Relaxed structures from a DFT study of the reaction SiH2Cl2* → SiH2Cl* + Cl* on Si-terminated CoSi2(111) precovered with 1.8 PF3 per nm²

They can include metastable forms and reference structures, such as a clean host or a free molecule. Learned potentials proposed many of the starting structures, and made any amorphous part.

A slab (Co36F6P2Si72), relaxed in rev-vdW-DF2 with the first 54 atoms held:
116
Lattice="11.3475 0 0 -5.6737 9.8272 0 0 0 30" pbc="T T F"
Si 0 2.184 6
Si 3.783 2.184 6
Si 7.565 2.184 6
Si -1.891 5.46 6
Si 1.891 5.46 6
Si 5.674 5.46 6
Si -3.782 8.735 6
Si 0 8.735 6
Si 3.783 8.735 6
Co 1.891 1.092 6.772
Co 5.674 1.092 6.772
Co 9.456 1.092 6.772
Co 0 4.368 6.772
Co 3.783 4.368 6.772
Co 7.565 4.368 6.772
Co -1.891 7.643 6.772
Co 1.891 7.643 6.772
Co 5.674 7.643 6.772
Si 0 0 7.544
Si 3.783 0 7.544
Si 7.565 0 7.544
Si -1.891 3.276 7.544
Si 1.891 3.276 7.544
Si 5.674 3.276 7.544
Si -3.783 6.552 7.544
Si 0 6.552 7.544
Si 3.783 6.552 7.544
Si 1.891 1.092 9.088
Si 5.674 1.092 9.088
Si 9.456 1.092 9.088
Si 0 4.368 9.088
Si 3.783 4.368 9.088
Si 7.565 4.368 9.088
Si -1.891 7.643 9.088
Si 1.891 7.643 9.088
Si 5.674 7.643 9.088
Co 0 0 9.861
Co 3.783 0 9.861
Co 7.565 0 9.861
Co -1.891 3.276 9.861
Co 1.891 3.276 9.861
Co 5.674 3.276 9.861
Co -3.783 6.552 9.861
Co 0 6.552 9.861
Co 3.783 6.552 9.861
Si 0 2.184 10.633
Si 3.783 2.184 10.633
Si 7.565 2.184 10.633
Si -1.891 5.46 10.633
Si 1.891 5.46 10.633
Si 5.674 5.46 10.633
Si -3.782 8.735 10.633
Si 0 8.735 10.633
Si 3.783 8.735 10.633
Si 3.796 0.018 12.187
Si -1.88 3.268 12.175
Si 1.884 3.259 12.186
Si 5.705 3.258 12.186
Si 0.032 6.533 12.188
Si 7.556 6.531 12.187
Si 3.794 6.566 12.186
Si -5.66 9.819 12.174
Si 1.903 9.821 12.175
Co -1.879 5.452 12.917
Co -3.769 8.728 12.916
Co 0.013 8.728 12.917
Co -0.015 2.162 12.962
Co 3.794 2.211 12.963
Co 7.601 2.163 12.961
Co 1.93 5.438 12.962
Co 5.656 5.436 12.962
Co 3.795 8.759 12.962
Si 1.898 1.086 13.694
Si 5.683 1.087 13.695
Si 0.006 4.362 13.694
Si 7.574 4.362 13.695
Si -1.883 7.639 13.68
Si 1.899 7.641 13.694
Si 5.682 7.64 13.694
Si 9.462 1.089 13.762
Si 3.789 4.364 13.789
Si -1.891 5.487 15.205
Si -3.759 8.722 15.205
Si -0.023 8.722 15.206
Si -0.052 2.155 15.264
Si 3.781 2.206 15.276
Si 7.615 2.155 15.263
Si 1.911 5.448 15.274
Si 5.654 5.45 15.276
Si 3.781 8.795 15.265
Co 1.888 1.093 15.99
Co 5.672 1.093 15.992
Co -0.001 4.369 15.991
Co 7.563 4.369 15.992
Co -1.893 7.645 15.999
Co 1.89 7.644 15.991
Co 5.671 7.645 15.99
Co 9.453 1.094 16.391
Co 3.781 4.369 16.394
Si 1.797 3.224 16.645
Si 5.761 3.226 16.647
Si 3.78 6.659 16.645
Si -1.894 3.396 16.668
Si -3.779 6.559 16.672
Si -0.012 6.558 16.674
Si -5.576 9.771 16.668
Si -1.895 9.821 16.672
Si 1.786 9.77 16.668
P 9.452 1.096 18.459
P 3.775 4.374 18.463
F -0.71 1.778 19.255
F 8.269 1.781 19.257
F 3.775 3.007 19.258
F 2.591 5.059 19.256
F 4.961 5.059 19.255
F 3.777 9.555 19.255
